compound, method, remark, result
lone Co adatom on two epitaxial Al monolayers strained to the in-plane lattice of the underlying Ru(0001), r²SCAN+rVV10, the added element's arrangement is assumed, distance to the closest Al atom at the transition state for the easiest surface hop 2.33 Å; hTS of the easiest hop (zero at the clean surface's outermost atom) 1.70 Å; size of the adatom's Hirshfeld spin moment at the activated state of the easiest hop 1.85 μB
single Pt adatom on uncoated RuAl(110), rev-vdW-DF2, -, "closest Al separation at the energetically most favourable adsorption site 2.40 Å; vertical adatom height in the most favourable adsorption site, referenced to the clean surface's outermost atom 1.75 Å; Bader charge at the preferred adsorption site -1.08 e; adatom spin moment magnitude (Hirshfeld) at the preferred adsorption site 0.00 μB"
Al self-adatom on Al(111) with 25 at.% Mg in the outermost layer, r²SCAN+rVV10, the added element's arrangement is assumed, "closest Al separation at the energetically most favourable adsorption site 2.64 Å; vertical adatom height in the most favourable adsorption site, referenced to the clean surface's outermost atom 1.58 Å; adatom spin moment magnitude (Hirshfeld) at the preferred adsorption site 0.00 μB"